DFT results

compound, system, theory, remark, length of the shortest bond from chlorine to surface molybdenum [angstrom], longest Cl–Mo bond length to the surface [angstrom], z coordinate relative to the highest non-hydrogen atom of the slab without adsorbate [angstrom]
bare (110)-oriented molybdenum surface, "Cl atom (bonded to 3 Mo of the surface; one of 2 alike) of reacted AlMeCl2 (split into CH3Al (on Mo) and 2 × Cl (on Mo)), surface coverage 0.89 nm⁻²", r²SCAN+rVV10, other products may be lower, 2.50, 2.57, 1.9